We ran HSE06 on r2SCAN geometries on a Ga atom (neighbours O at 1.81, 1.83, 1.83 and 1.84 Å; nearest metal In at 2.94 Å; 3.94 Å from the defect) at an O vacancy (charge +2; the missing O was bonded to 1 In and 2 Ga; nearest metals Ga at 2.2 Å, In at 2.2 Å, Ga at 2.8 Å, Zn at 3.0 Å and In at 3.1 Å) in amorphous oxide with a metal composition of In:Ga:Zn = 2:3:1 (remark: such values missed their lab check; a learned potential made the glass) and found that its ⁷¹Ga quadrupole coupling C_Q (eQV_zz/h) is -15.9 MHz and its asymmetry parameter η of the electric field gradient tensor is 0.52.